First-principles data

crystal	case	method	remark	result
gaseous AlMe(NMe2)	name: (dimethylamido)(methyl)aluminium	ωB97M-V without VV10//ωB97X-D3(BJ)	-	μ 0.42 D
amorphous Si3N4 (NH2: 4.3 nm⁻², NH: 4.3 nm⁻²)	C atom (bonded to 3 H and C) of intact adsorbed BuNH2, coverage 0.86 per nm²	r2SCAN on r2SCAN+rVV10 geometries	one small patch, and a learned potential made the glass; the surface is metastable, as it has a lower form; a bond of the surface opens	Bader atomic charge q(C) in the electronic ground state 0.12 e; C Bader charge (core-hole state, incl. hole charge) -1.09 e; Bader electron gain ΔN of the adsorbate in response to core ionization (overestimates the transferred charge) 0.07